The (100) surface of tetragonal AgAuCa6 [I4/mmm, #139] (10.4 Å film) was studied in DFT (r2SCAN), where its workfunction equals 2.8 eV.
Within r2SCAN+rVV10, the (010) surface of orthorhombic Al5Cu2Ir2Ni [Amm2, #38] (6.3 Å film) is found to have a workfunction of 4.8 eV.